{"formula": "Au2Pd", "case": "thin film exposing the (001) face, approx. thickness 12 Å, Ag instead of the outermost Au", "xc": "r2SCAN+SOC", "density of states within about 0.2 eV of the Fermi level [states/eV per atom]": 0.373}
{"formula": "ZnHg4Te5", "sg": "Cm, monoclinic", "case": "neutral Te monovacancy (VTe) (site 3 of 5), relative to the pure elements, supercell of 30 atoms", "xc": "LDA", "remark": "doubtful: it includes the strain energy of another functional's geometry", "formation energy [eV]": 2.90}
{"formula": "Pd2CaAs2", "sg": "I4/mmm, tetragonal", "case": "(100) face, d_slab = 8.6 Å", "xc": "r²SCAN", "surface energy [J/m²]": 0.88}
{"formula": "SnSiO4", "sg": "I-4, tetragonal", "xc": "PBEsol", "calculated band gap [eV]": 3.25}
{"formula": "AgAu", "sg": "R-3m, rhombohedral", "case": "(11-20) face, d_slab = 5.9 Å", "xc": "PBE+rVV10L", "work function [eV]": 4.60}
{"formula": "SrBa2Na3P3", "sg": "Amm2, orthorhombic", "xc": "PBEsol", "mean distance from Ba to its 11 nearest neighbours [Å]": 3.451}
{"formula": "WSTe", "sg": "R3m", "case": "sheet, 1 layer", "xc": "PET-OMAD-S+D3(BJ) (machine-learned potential)", "cleavage energy [J/m²]": 1.09}
{"formula": "Sc2Ge2Te5", "sg": "P-3m1, trigonal", "case": "I substituting for Te (ITe) (next to 3 Sc), 1 in every 20 substituted", "xc": "rev-vdW-DF2", "lattice constant a [Å]": 4.159, "lattice constant c [Å]": 17.14, "mean distance from the doped site to its 3 nearest neighbours [Å]": 2.964, "change in volume per atom [%]": -0.082}
{"formula": "wurtzite ZnS", "sg": "P63mc", "case": "(10-10) surface, 16.7 Å film", "xc": "PBE0@PBE", "calculated smallest direct gap [eV]": 4.029, "experiment": "bulk ZnS (2H, P63mc): band gap = 3.91 eV (2 K, gap at Gamma)"}
{"formula": "InLuAsCl", "case": "two-dimensional crystal", "xc": "PBE", "remark": "doubtful", "electron affinity [eV]": 3.16}
{"formula": "marcasite-type ruthenium diphosphide", "sg": "Pnnm, orthorhombic", "xc": "HSE06", "calculated widest gap near the Fermi level [eV]": 1.088, "calculated gap between filled and empty levels [eV]": 1.088, "experiment": "optical gap = 1.0 eV (ceramic, 298 K, approximate, sintered, diffuse reflectance)"}
{"formula": "HgCsF3", "sg": "P4/mmm, tetragonal", "case": "neutral H at an interstitial site (H_i), +2% biaxial strain in the (001) plane, 30-atom supercell", "xc": "PBE+D3", "net spin moment of the cell [μB]": 1, "largest spin moment on one atom [μB]": 0.893}
{"formula": "ZrTiVN3", "sg": "P3m1", "case": "neutral Zr-on-V antisite, 24-atom cell", "xc": "PBE", "density of states within about 0.4 eV of the Fermi level [states/eV per atom]": 0.472, "spin polarisation near the Fermi level [%]": 2.86, "net spin moment of the cell [μB]": 0.426, "largest spin moment on one atom [μB]": 0.131}
{"formula": "MoWTa", "sg": "I4mm, tetragonal", "case": "(100) face, d_slab = 9.5 Å", "xc": "PBEsol", "work function [eV]": 4.28}
{"formula": "In2PSb", "sg": "P3m1, trigonal", "case": "(11-20) face, d_slab = 8.9 Å", "xc": "PBE", "mean distance to the nearest neighbour [Å]": 2.624, "distance between the film's outermost nuclei [Å]": 7.719, "shortest distance between two atoms [Å]": 2.527}
{"formula": "HfSnO3", "sg": "R-3, rhombohedral", "case": "two-dimensional crystal, 2 layers thick", "xc": "HSE06@PBE", "calculated smallest direct gap [eV]": 4.428}
{"formula": "caesium calcium chloride", "sg": "Cmmm, orthorhombic", "case": "Bi substituting for Ca (BiCa), -1.5% biaxial strain in the (110) plane (indexed on the ordered cell), 1 in 6", "xc": "PET-OMat-S (machine-learned potential)", "substitution energy [eV]": 5.93}
{"formula": "Au2Sc", "sg": "I4/mmm, tetragonal", "case": "(001) face, d_slab = 8.8 Å", "xc": "r²SCAN", "remark": "doubtful: it includes the strain energy of another functional's geometry", "surface energy [J/m²]": 1.61}
{"formula": "titanium orthosilicate", "sg": "Cmmm, orthorhombic", "case": "(010) face, d_slab = 6.2 Å", "xc": "MACE-MPA-0 (machine-learned potential)", "surface energy [J/m²]": 0.57}
{"formula": "Al3Ga", "sg": "Cmmm, orthorhombic", "case": "Ge substituting for Al (GeAl) (next to 8 Al and 4 Ga), 1 in every 24 substituted", "xc": "SevenNet-0 (machine-learned potential)", "substitution energy [eV]": 0.27}
{"formula": "Pb2La3Ca3", "sg": "R-3m, rhombohedral", "case": "neutral Pb monovacancy (VPb) (site 2 of 2), relative to the pure elements, supercell of 32 atoms", "xc": "PET-OMat-S (machine-learned potential)", "formation energy [eV]": 2.59}
{"formula": "beta-indium(II) selenide", "case": "two-dimensional crystal, 2 layers thick", "xc": "PBE+D3(BJ)", "ionization energy [eV]": 5.66}
{"formula": "NiCoFe2", "sg": "P4/mmm, tetragonal", "case": "(110) face, d_slab = 8.2 Å", "xc": "PBE", "mean distance to the nearest neighbour [Å]": 2.414, "distance between the film's outermost nuclei [Å]": 6.393, "shortest distance between two atoms [Å]": 2.390}
{"formula": "WNbS4", "sg": "Cm, monoclinic", "case": "two-dimensional crystal, 3 layers thick", "xc": "PBEsol", "density of states within about 0.2 eV of the Fermi level [states/eV per atom]": 0.473}
{"formula": "CsCl-type FeCo", "case": "(110) face, d_slab = 8.0 Å", "xc": "r²SCAN", "density of states within about 0.2 eV of the Fermi level [states/eV per atom]": 0.459, "spin polarisation near the Fermi level [%]": -33.50, "largest spin moment on one atom [μB]": 3.127}
{"formula": "Mo2As2O", "sg": "R-3m, rhombohedral", "case": "(0001) face, d_slab = 18.9 Å", "xc": "r²SCAN", "remark": "doubtful: it includes the strain energy of another functional's geometry", "surface energy [J/m²]": 0.55}
{"formula": "L12 Pd3La", "case": "(111) face, d_slab = 7.2 Å", "xc": "r²SCAN", "density of states within about 0.2 eV of the Fermi level [states/eV per atom]": 0.439}
{"formula": "CrTi3CN3", "sg": "Cm, monoclinic", "case": "(010) face, d_slab = 4.5 Å", "xc": "PET-OMat-S (machine-learned potential)", "surface energy [J/m²]": 2.62}
{"formula": "Al4CuIr", "sg": "R-3m, rhombohedral", "case": "Ag substituting for Ir (AgIr), 1 in every 4 substituted", "xc": "PET-OMat-S (machine-learned potential)", "substitution energy [eV]": 2.00}
{"formula": "Ti2HfN3", "sg": "P-3m1, trigonal", "case": "neutral Hf monovacancy (VHf), relative to the pure elements, supercell of 24 atoms", "xc": "PET-OMAD-S (machine-learned potential)", "formation energy [eV]": 2.93}
{"formula": "Ni4ZrAs2", "sg": "P42/mnm, tetragonal", "xc": "LDA", "remark": "doubtful: it includes the strain energy of another functional's geometry", "formation energy [eV per atom]": -0.61}
{"formula": "NBT", "sg": "R3, rhombohedral", "case": "neutral antisite Na on the Ti sublattice (NaTi) (6-fold site), periodic cell with 30 atoms", "xc": "PBE0", "calculated gap between filled and empty levels [eV]": 1.508, "net spin moment of the cell [μB]": 1, "largest spin moment on one atom [μB]": 0.332}